First-principles data

Calculations on Li2MgI4 [Imma] with r2SCAN yield a formation energy of -1.40 eV per atom. With EAM (force field), we obtain for Ag5Cu3 [I4mm] (-2% uniaxial strain along [100]) an energy relative to the unstrained cell of 1.174 meV/atom and a uniaxial stress, positive in tension of -1.195 GPa.